Calculated properties

Task: estimate the PBE+D3(BJ) result for a neutral Al-on-Se antisite in Al2SeS in P-6m2 (32-atom cell).
Answer: mean outward shift of the defect site's first shell of neighbours 0.337 Å and largest shift of a host atom 0.414 Å

Task: estimate the PBE result for Al2In2GaP3As2 in Pm (remark: doubtful: it includes the strain energy of another functional's geometry).
Answer: energy of mixing from In4GaP3As2 and Al4GaP3As2 in the R3m structure 7.306 meV/atom

Task: estimate the BLYP result for BiSbSn2O7 in Imma (remark: doubtful: it includes the strain energy of another functional's geometry).
Answer: energy of formation -1.3 eV/atom

Task: estimate the LDA result for an isolated sheet of SnZrSe4.
Answer: work function 6.0 eV

Q: What does rev-vdW-DF2 give for Ta substituting for W in NbWS4 in P-6m2 (1 in 4) (remark: doubtful)?
A: The density of states within about 0.4 eV of the Fermi level is 0.472 states/eV per atom.

Task: estimate the PET-OMAD-S (machine-learned potential) result for the (101) surface of BeTa2 in I4/mcm (3.8 Å film).
Answer: surface energy 2.9 J/m2

Q: What does PBE give for Al2Ru4NbTi in R-3m (remark: doubtful)?
A: The density of states within about 0.4 eV of the Fermi level is 0.448 states/eV per atom.

Q: What does PBEsol give for a slab cut parallel to the (101) plane of titanium diantimonide (TiSb2) (thickness ≈ 11 Å, Al substituted for the outermost Sb)?
A: The work function is 4.1 eV.

Task: estimate the SCAN result for Cu2OSe in P-4m2 (biaxially strained by -1.6% in the ordered crystal's own (001) plane).
Answer: density of states within about 0.4 eV of the Fermi level 0.402 states/eV per atom

Q: What does PET-OMat-S (machine-learned potential) give for the (010) surface plane of Li4Cl3Br in C2/m (film 3.6 angstroms in thickness)?
A: The surface energy is 0.2 J/m2.

Q: What does PBE give for the (010) surface plane of MnP-type palladium monosilicide (film 5.2 angstroms in thickness)?
A: The density of states within about 0.2 eV of the Fermi level is 0.389 states/eV per atom.

Task: estimate the PBEsol result for N_i× in Nb3CrS6 in P6322 (cell size N_atoms = 40).
Answer: largest shift of a host atom 0.891 Å